DFT results

- Cu(111) (clean surface), reaction Hf(NMe2)4 → Hf(NMe2)3* + NMe2* (Hf(NMe2)4 = tetrakis(dimethylamido)hafnium) at a full inhibitor layer of 1,3-diisopropylimidazol-2-ylidene (bound by IiPr → IiPr*; 1.3 per nm²), 1.48 nm² cell: rev-vdW-DF2//r²SCAN+rVV10 (remark: not checked against measurements; an unconfirmed saddle; the inhibitors move aside, over an unknown barrier) transition-state energy relative to the separated reactants 2.08 eV, activation barrier relative to the adsorbed state 2.81 eV
- W(110) (clean surface), reaction [C8H17O3P]H* + HfCl4 → [C8H17O3P]HfCl3* + HCl at a full inhibitor layer of octylphosphonic acid (bound by OctPO3H2 → PC8H18O3* + ½ H2; 5.4 per nm²), less one molecule per cell,, 1.48 nm² cell: optB88-vdW//r²SCAN+rVV10 (remark: not checked against measurements; the reference layer relaxed to a lower form; the top may be a constrained point on the way into the layer) transition-state energy relative to the separated reactants 2.77 eV
- a-HfO₂ (6.7 OH/nm²), reaction [C6H6N]* + HfCpCl3 → Cl* + [C6H6N]Hf(C5H5)Cl2 (HfCpCl3 = trichloro(cyclopentadienyl)hafnium) at a full inhibitor layer of aniline (bound by aniline + OH* → C6H6N* + H2O; 4.2 per nm²), 1.19 nm² cell: rev-vdW-DF2//r²SCAN+rVV10 (remark: not checked against measurements; one patch of a glass that a learned potential made) transition-state energy relative to the separated reactants 0.88 eV, activation barrier relative to the adsorbed state 1.42 eV, ΔE_rxn (separated reactants → adsorbed products) -0.66 eV, reaction energy from the separated reactants to the separated products 0.08 eV
- Ru(0001) (clean surface), reaction Ru(tmm)(CO)3 → Ru(tmm)(CO)2* + CO* (Ru(tmm)(CO)3 = tricarbonyl(trimethylenemethane)ruthenium) at a full inhibitor layer of butylsilane (bound by SiH3(nBu) → SiC4H10* + H2; 6.3 per nm²), 1.57 nm² cell: r²SCAN+rVV10 (remark: not checked against measurements; from a constrained structure, not a true saddle; other bonds change too; the inhibitors move aside, over an unknown barrier; the reference layer relaxed to a lower form) transition-state energy relative to the separated reactants 6.54 eV, activation barrier relative to the adsorbed state 6.93 eV, inhibitor-induced shift in transition-state energy (inhibited minus uninhibited surface, each at its best site) 10.48 eV
- pristine (100) surface of TiN, reaction RuCpEt(CO)2 → Ru(C5H5)(CO)2* + Et* (RuCpEt(CO)2 = dicarbonyl(cyclopentadienyl)(ethyl)ruthenium) at a full inhibitor layer of bis(dimethylamino)dimethylsilane (bound by SiMe2(NMe2)2 → SiC4H12N* + C2H6N*; 1.1 per nm²), less one molecule per cell,, 1.78 nm² cell: rev-vdW-DF2//r²SCAN+rVV10 (remark: not checked against measurements; its electronic state is in doubt) transition-state energy relative to the separated reactants -0.06 eV, activation barrier relative to the adsorbed state 0.75 eV, inhibitor-induced shift in transition-state energy (inhibited minus uninhibited surface, each at its best site) 0.00 eV